Relaxed structures from a DFT study of Cu on Al's site at the Al core of the 30° Shockley partial in AlAs (F-43m)

They can include metastable forms and reference structures, such as a clean host or a free molecule. Learned potentials proposed many of the starting structures, and made any amorphous part.

The defect in the dipole's cell (Al287As288Cu, charge +2), relaxed in r2SCAN:
576
Lattice="21.4726 -19.6914 0.9582 20.3661 19.6914 -0.876 0 0 16.0645" pbc="T T T"
As 12.511 9.41 -0.365
Al 14.843 10.233 -0.261
Al 28.767 10.237 -0.306
As 14.862 12.707 -0.259
As 17.217 6.142 -0.193
Al 19.541 6.952 -0.157
Al 26.489 6.962 -0.204
As 19.511 9.41 -0.186
As 26.462 9.412 -0.224
Al 21.831 10.224 -0.178
As 21.831 12.682 -0.159
Al 17.198 13.515 -0.181
Al 24.146 13.498 -0.184
As 21.945 2.855 -0.058
Al 17.289 3.686 -0.118
Al 24.247 3.679 -0.075
As 24.185 6.134 -0.149
As 17.251 15.984 -0.119
As 24.166 15.956 -0.118
Al 19.592 16.809 -0.08
Al 29.009 0.43 0.038
As 12.998 -0.461 0.131
As 19.775 -0.415 0.076
As 26.731 -0.428 0.118
Al 15.245 0.415 0.053
Al 22.084 0.401 0.077
As 17.596 -3.686 0.207
As 24.585 -3.699 0.229
Al 19.907 -2.87 0.183
Al 13.018 -2.923 0.281
Al 26.905 -2.884 0.269
As 29.333 -6.972 0.405
As 31.676 -3.638 0.415
Al 10.744 -6.305 0.459
Al 31.66 -6.127 0.5
As 10.78 -3.895 0.466
As 8.402 -7.014 0.591
Al 6.101 -2.905 0.7
Al 34.03 -2.891 0.742
As 6.144 -0.432 0.839
Al 3.904 0.441 0.935
As 34.279 -0.413 0.98
As 41.208 -0.414 1.008
Al 38.897 0.424 1.03
As 4.234 2.882 1.189
Al 6.596 3.68 1.265
Al 32.187 0.651 1.417
Al 34.573 3.776 1.391
As 6.651 6.14 1.373
As 34.585 6.212 1.475
As 32.251 3.028 1.621
Al 8.998 6.921 1.561
Al 11.343 10.243 1.623
As 11.442 2.816 1.669
As 13.707 6.135 1.72
Al 29.952 7.008 1.674
As 29.941 9.449 1.686
As 9.595 -0.615 1.751
Al 13.766 3.675 1.796
As 27.659 6.156 1.802
Al 16.036 6.955 1.797
As 16.016 9.42 1.76
As 22.991 9.405 1.829
Al 18.345 10.231 1.814
Al 25.303 10.222 1.792
As 18.355 12.696 1.829
As 25.296 12.676 1.81
As 18.463 2.861 1.915
As 25.414 2.856 1.944
Al 20.779 3.677 1.938
Al 27.695 3.705 1.859
As 20.708 6.133 1.862
Al 23.022 6.949 1.857
Al 20.682 13.511 1.853
As 20.728 15.973 1.92
Al 23.052 16.804 1.911
Al 21.068 -15.985 2.132
As 16.318 -0.414 2.117
As 23.268 -0.425 2.101
As 30.179 -0.419 2.144
Al 11.787 0.401 2.057
Al 18.623 0.409 2.083
Al 25.565 0.405 2.101
As 18.74 -16.814 2.151
As 21.138 -13.526 2.226
Al 23.465 -12.709 2.245
As 21.085 -3.691 2.2
Al 16.444 -2.87 2.218
Al 23.4 -2.88 2.217
Al 16.535 -12.678 2.276
As 16.531 -10.228 2.317
As 23.489 -10.248 2.282
Al 18.847 -9.416 2.277
Al 25.818 -9.438 2.333
As 18.824 -6.961 2.269
As 25.813 -6.973 2.314
Al 14.183 -6.162 2.346
Al 21.141 -6.148 2.26
As 14.144 -3.705 2.308
As 28.111 -3.693 2.314
Al 28.142 -6.163 2.39
Al 9.563 -3.016 2.391
Al 30.443 -2.883 2.372
As 30.492 -10.291 2.481
Al 11.894 -9.445 2.455
As 11.881 -7 2.49
As 32.832 -6.966 2.536
Al 7.239 -6.209 2.611
Al 35.171 -6.17 2.704
As 7.253 -3.759 2.66
Al 7.495 0.412 2.726
As 35.217 -3.692 2.762
Al 37.574 -2.888 2.856
As 2.813 -0.422 2.943
As 37.738 -0.419 3.034
Al 0.518 0.422 2.977
Al 35.473 0.477 3.04
As 7.818 2.82 3.259
As 35.66 2.909 3.384
Al 33.441 7 3.515
Al 10.189 3.584 3.609
As 10.18 6.068 3.599
Al 31.089 3.781 3.677
As 31.123 6.211 3.667
Al 12.51 6.93 3.706
As 12.51 9.408 3.654
Al 28.78 10.239 3.708
As 14.947 2.854 3.844
As 17.211 6.134 3.821
Al 26.497 6.964 3.815
As 19.51 9.411 3.826
As 26.47 9.417 3.792
Al 14.842 10.229 3.758
Al 21.831 10.228 3.836
As 14.861 12.702 3.766
Al 17.197 13.509 3.838
Al 24.158 13.511 3.829
As 28.846 2.887 3.888
Al 17.278 3.675 3.901
Al 24.258 3.681 3.946
As 24.193 6.135 3.868
Al 19.535 6.95 3.858
As 21.84 12.69 3.852
As 17.248 15.976 3.905
As 24.21 15.975 3.892
Al 19.584 16.803 3.939
As 21.956 2.856 3.959
As 22.21 -16.812 4.134
As 19.814 -0.418 4.09
As 26.742 -0.431 4.138
Al 15.091 0.407 4.09
Al 22.114 0.404 4.098
Al 29.008 0.455 4.127
Al 17.619 -15.969 4.179
Al 24.547 -15.986 4.158
Al 19.989 -12.696 4.243
As 17.614 -3.694 4.223
As 24.586 -3.697 4.246
Al 19.921 -2.873 4.201
As 12.752 -0.43 4.193
As 17.668 -13.513 4.273
As 24.621 -13.527 4.255
Al 26.957 -12.718 4.329
As 20.002 -10.238 4.282
Al 15.377 -9.425 4.339
Al 22.325 -9.425 4.287
As 15.355 -6.974 4.337
As 22.309 -6.965 4.276
Al 24.634 -6.159 4.309
Al 17.665 -6.15 4.279
Al 12.959 -2.883 4.301
Al 26.909 -2.89 4.296
As 13.068 -10.255 4.428
As 26.99 -10.252 4.354
As 29.335 -6.967 4.423
As 31.682 -3.63 4.442
Al 29.325 -9.447 4.466
Al 10.688 -6.147 4.483
Al 31.664 -6.128 4.518
As 10.645 -3.658 4.495
As 8.396 -7 4.607
Al 6.169 -2.9 4.709
Al 34.046 -2.897 4.777
As 6.423 -0.434 4.802
Al 4.08 0.412 4.914
As 34.305 -0.418 5.039
As 41.185 -0.422 5.04
Al 38.897 0.428 5.077
As 4.26 2.867 5.192
Al 6.612 3.67 5.262
Al 34.595 3.787 5.445
As 6.66 6.135 5.376
As 34.592 6.22 5.512
Al 9.002 6.923 5.57
Al 11.343 10.248 5.64
Al 32.27 0.654 5.667
As 11.398 2.785 5.709
As 32.275 3.035 5.691
As 13.695 6.115 5.739
Al 29.963 6.985 5.706
As 29.946 9.432 5.698
Al 13.742 3.65 5.821
As 27.663 6.153 5.822
Al 16.029 6.941 5.813
As 16.015 9.405 5.774
As 22.987 9.405 5.842
Al 18.344 10.223 5.829
Al 25.299 10.218 5.806
As 18.36 12.687 5.842
As 25.289 12.672 5.828
As 18.467 2.861 5.926
Al 27.702 3.705 5.907
As 20.708 6.134 5.875
Al 23.021 6.949 5.871
Al 20.685 13.507 5.866
As 20.738 15.97 5.928
Al 23.06 16.808 5.913
As 25.422 2.853 5.967
Al 20.781 3.678 5.951
As 16.335 -0.421 6.07
As 23.286 -0.422 6.129
Al 18.634 0.409 6.068
Al 25.591 0.403 6.143
As 18.739 -16.809 6.175
Al 21.066 -15.979 6.151
As 21.136 -13.521 6.243
As 21.089 -3.689 6.223
Al 16.443 -2.876 6.217
Al 23.406 -2.878 6.239
As 30.203 -0.415 6.185
Al 16.542 -12.673 6.302
Al 23.462 -12.7 6.262
As 16.533 -10.224 6.342
As 23.489 -10.241 6.298
Al 18.85 -9.413 6.298
As 18.826 -6.958 6.291
As 25.816 -6.969 6.332
Al 14.187 -6.169 6.345
Al 21.143 -6.146 6.28
As 14.144 -3.714 6.285
As 28.116 -3.689 6.337
Al 11.661 0.387 6.274
Al 11.895 -9.454 6.438
Al 25.819 -9.434 6.352
As 11.883 -7.01 6.435
Al 28.145 -6.161 6.411
Al 30.45 -2.885 6.411
As 30.493 -10.288 6.495
As 32.832 -6.959 6.556
Al 7.232 -6.216 6.633
Al 9.535 -3.012 6.626
Al 35.173 -6.167 6.728
As 7.228 -3.771 6.71
As 35.219 -3.689 6.798
Al 37.576 -2.887 6.881
As 2.858 -0.416 6.889
Al 0.564 0.424 6.949
Al 7.363 0.436 6.946
As 37.735 -0.418 7.074
Al 35.464 0.48 7.136
As 9.539 -0.606 7.249
As 7.778 2.855 7.294
As 35.668 2.915 7.434
Al 33.436 7.023 7.549
Al 10.165 3.602 7.638
As 10.171 6.08 7.616
As 31.132 6.195 7.705
Al 12.506 6.932 7.721
As 12.51 9.408 7.668
Al 28.767 10.235 7.712
Al 31.123 3.751 7.777
As 17.216 6.141 7.837
Al 26.49 6.958 7.834
As 19.51 9.411 7.843
As 26.462 9.409 7.805
Al 14.846 10.22 7.771
As 14.871 12.688 7.776
Al 24.144 13.5 7.846
As 14.969 2.857 7.857
As 28.864 2.888 7.924
Al 17.288 3.686 7.913
As 24.186 6.132 7.882
Al 19.539 6.953 7.874
Al 21.829 10.225 7.852
As 21.829 12.684 7.871
Al 17.206 13.503 7.851
As 17.269 15.967 7.914
As 24.164 15.958 7.911
As 21.95 2.854 7.974
Al 24.253 3.677 7.965
Al 19.606 16.804 7.952
As 22.225 -16.81 8.141
As 19.784 -0.413 8.108
Al 15.243 0.415 8.084
Al 22.097 0.401 8.114
Al 17.625 -15.967 8.209
Al 24.561 -15.986 8.162
As 17.598 -3.685 8.24
Al 19.91 -2.868 8.216
As 12.996 -0.461 8.162
As 26.795 -0.419 8.173
Al 29.081 0.463 8.21
As 17.675 -13.512 8.296
As 24.627 -13.527 8.262
Al 19.994 -12.694 8.263
Al 26.964 -12.725 8.339
As 20.008 -10.236 8.3
Al 22.329 -9.422 8.305
As 22.316 -6.962 8.293
Al 24.639 -6.152 8.327
Al 17.656 -6.142 8.297
As 24.595 -3.691 8.264
Al 13.017 -2.924 8.311
Al 26.918 -2.879 8.322
As 26.993 -10.257 8.368
As 13.051 -10.221 8.449
Al 15.369 -9.413 8.359
As 15.342 -6.96 8.357
As 29.338 -6.965 8.442
Al 29.327 -9.446 8.482
Al 10.743 -6.306 8.488
Al 31.665 -6.114 8.54
As 10.778 -3.896 8.495
As 31.688 -3.615 8.475
As 8.401 -7.017 8.614
Al 6.099 -2.902 8.73
Al 34.056 -2.853 8.811
As 6.143 -0.43 8.868
As 41.269 -0.422 9.038
Al 3.904 0.442 8.963
As 34.244 -0.38 9.094
Al 38.979 0.423 9.07
As 4.232 2.884 9.218
Al 6.595 3.68 9.296
As 6.651 6.14 9.405
Al 34.579 3.787 9.497
As 34.597 6.223 9.531
Al 8.997 6.921 9.593
As 11.441 2.815 9.7
Al 29.943 7.03 9.705
As 29.937 9.467 9.705
Al 11.342 10.245 9.655
As 9.592 -0.615 9.78
As 32.291 2.996 9.783
Al 13.765 3.674 9.827
As 13.706 6.133 9.751
As 27.659 6.155 9.835
Al 16.037 6.951 9.83
As 16.018 9.414 9.795
Al 18.346 10.226 9.848
Al 25.302 10.224 9.821
As 25.295 12.678 9.839
As 18.462 2.862 9.945
Al 27.705 3.702 9.94
As 20.707 6.135 9.892
Al 23.021 6.951 9.888
As 22.989 9.407 9.859
As 18.359 12.689 9.865
Al 20.684 13.507 9.888
Al 23.056 16.803 9.946
As 25.419 2.856 9.98
Al 20.777 3.678 9.967
As 20.734 15.969 9.957
As 16.317 -0.413 10.146
As 23.289 -0.419 10.133
Al 11.785 0.401 10.088
Al 18.622 0.41 10.112
As 18.762 -16.812 10.191
Al 21.083 -15.981 10.166
As 21.09 -3.687 10.232
Al 16.444 -2.868 10.249
Al 25.596 0.406 10.156
As 21.146 -13.522 10.259
Al 16.543 -12.67 10.321
Al 23.471 -12.705 10.277
As 23.493 -10.244 10.314
Al 18.853 -9.41 10.311
As 18.828 -6.956 10.301
As 25.818 -6.968 10.348
Al 21.145 -6.143 10.293
As 14.144 -3.702 10.339
Al 23.406 -2.875 10.253
As 30.259 -0.386 10.275
As 16.537 -10.221 10.353
Al 25.821 -9.433 10.366
Al 14.183 -6.158 10.377
Al 28.145 -6.152 10.428
As 28.121 -3.681 10.358
Al 9.562 -3.016 10.421
Al 30.45 -2.853 10.447
As 30.492 -10.291 10.514
Al 11.893 -9.436 10.487
As 11.881 -6.993 10.52
Al 32.459 0.649 10.459
As 32.832 -6.964 10.571
Al 7.238 -6.208 10.636
Al 35.178 -6.185 10.732
As 7.251 -3.757 10.688
As 35.239 -3.721 10.79
Al 7.492 0.411 10.758
Al 37.594 -2.906 10.889
As 2.832 -0.424 10.979
Al 0.543 0.421 11.018
As 37.86 -0.45 11.059
Al 35.612 0.416 11.055
As 7.816 2.819 11.291
As 35.701 2.875 11.44
Al 10.188 3.583 11.641
As 10.18 6.067 11.63
Al 33.433 7.027 11.558
As 31.103 6.293 11.699
Al 12.509 6.928 11.737
As 12.51 9.405 11.685
Al 28.775 10.254 11.733
Al 31.11 3.875 11.767
Al 26.494 6.97 11.845
As 26.468 9.423 11.821
Al 14.843 10.224 11.792
As 14.864 12.693 11.798
As 14.947 2.855 11.876
As 28.877 2.886 11.933
Al 17.277 3.675 11.933
As 17.211 6.134 11.855
As 24.19 6.138 11.897
Al 19.536 6.95 11.891
As 19.511 9.41 11.861
Al 21.833 10.228 11.869
As 21.841 12.69 11.888
Al 17.199 13.502 11.874
Al 24.16 13.51 11.862
As 17.255 15.965 11.945
As 24.211 15.975 11.928
As 21.951 2.858 11.988
Al 24.253 3.683 11.976
Al 19.589 16.798 11.976
As 19.811 -0.416 12.116
Al 15.091 0.408 12.12
Al 22.11 0.405 12.12
As 22.22 -16.812 12.169
Al 17.63 -15.969 12.22
Al 24.553 -15.986 12.192
Al 19.921 -2.871 12.231
As 12.751 -0.428 12.224
As 26.774 -0.41 12.191
As 17.681 -13.512 12.309
As 24.624 -13.527 12.288
Al 19.997 -12.693 12.277
As 20.007 -10.234 12.315
Al 22.328 -9.421 12.319
As 22.313 -6.962 12.308
Al 24.637 -6.152 12.342
Al 17.668 -6.144 12.311
As 17.615 -3.69 12.254
As 24.59 -3.691 12.279
Al 12.959 -2.881 12.332
Al 26.911 -2.869 12.337
Al 29.08 0.436 12.28
Al 26.958 -12.718 12.361
As 26.99 -10.253 12.386
Al 15.38 -9.412 12.373
As 15.358 -6.963 12.369
As 13.072 -10.231 12.461
Al 29.324 -9.446 12.498
As 29.334 -6.97 12.455
Al 10.688 -6.141 12.513
As 10.644 -3.653 12.526
As 31.679 -3.634 12.49
As 8.393 -6.988 12.634
Al 31.659 -6.119 12.552
Al 6.171 -2.902 12.743
Al 34.04 -2.865 12.757
As 6.425 -0.436 12.838
As 34.216 -0.4 12.877
Al 4.083 0.41 12.956
As 41.213 -0.429 13.082
Al 38.932 0.422 13.118
Cu 32.212 0.707 13.194
As 4.262 2.866 13.228
Al 6.612 3.669 13.296
Al 34.522 3.789 13.446
As 6.66 6.133 13.409
As 34.598 6.227 13.533
Al 9.002 6.922 13.603
As 11.398 2.786 13.742
As 32.257 2.991 13.666
Al 29.942 7.036 13.73
As 29.935 9.473 13.731
Al 11.343 10.246 13.67
As 13.695 6.115 13.772
As 27.656 6.163 13.85
Al 16.029 6.942 13.848
As 16.015 9.407 13.811
Al 25.301 10.22 13.838
Al 13.743 3.65 13.854
Al 27.697 3.709 13.916
As 20.708 6.134 13.908
Al 23.022 6.95 13.902
As 22.989 9.405 13.876
Al 18.344 10.223 13.865
As 18.36 12.687 13.881
As 25.291 12.672 13.861
Al 20.685 13.507 13.902
As 18.466 2.862 13.959
As 25.412 2.859 13.993
Al 20.779 3.679 13.981
As 20.737 15.969 13.968
Al 23.06 16.806 13.95
As 16.334 -0.419 14.101
Al 18.632 0.41 14.097
As 18.758 -16.813 14.21
Al 21.076 -15.979 14.188
Al 16.444 -2.873 14.249
As 23.261 -0.422 14.153
Al 25.559 0.404 14.153
As 21.141 -13.522 14.277
Al 16.54 -12.667 14.329
Al 23.465 -12.701 14.295
As 23.49 -10.242 14.33
Al 18.852 -9.41 14.329
As 18.826 -6.956 14.323
Al 21.143 -6.146 14.311
As 14.145 -3.709 14.317
As 21.085 -3.689 14.254
Al 23.401 -2.878 14.267
As 30.378 -0.362 14.272
Al 11.662 0.388 14.308
As 16.537 -10.218 14.372
Al 25.818 -9.434 14.384
As 25.815 -6.971 14.364
Al 14.187 -6.163 14.377
Al 28.142 -6.155 14.439
As 28.119 -3.691 14.364
Al 30.431 -2.803 14.431
As 30.493 -10.291 14.527
Al 11.892 -9.439 14.47
As 11.883 -6.998 14.468
As 32.831 -6.965 14.583
Al 7.234 -6.218 14.669
Al 35.166 -6.158 14.746
As 7.23 -3.773 14.745
Al 9.537 -3.012 14.66
As 35.209 -3.677 14.795
Al 37.562 -2.877 14.9
As 2.854 -0.418 14.933
Al 0.557 0.42 14.999
Al 7.365 0.435 14.982
Al 35.373 0.481 14.998
As 37.676 -0.406 15.064
As 9.54 -0.607 15.284
As 7.779 2.854 15.329
As 35.651 2.9 15.412
Al 31.102 3.797 15.649
As 10.172 6.08 15.649
Al 33.426 7.028 15.555
Al 10.166 3.602 15.671
As 31.113 6.234 15.713
Al 12.507 6.933 15.753
As 14.97 2.857 15.89
As 28.855 2.885 15.927
As 22.226 -16.814 16.181
Al 17.607 -15.977 16.223
Al 24.561 -15.988 16.199
As 17.669 -13.52 16.32
As 24.626 -13.529 16.296
Al 19.988 -12.699 16.293
As 20.004 -10.241 16.331
Al 22.325 -9.426 16.337
As 22.311 -6.968 16.325
Al 17.656 -6.142 16.329
Al 26.963 -12.728 16.372
As 26.991 -10.26 16.4
Al 15.368 -9.411 16.387
As 15.341 -6.958 16.388
Al 24.634 -6.158 16.357
As 13.05 -10.216 16.477
Al 29.325 -9.45 16.513
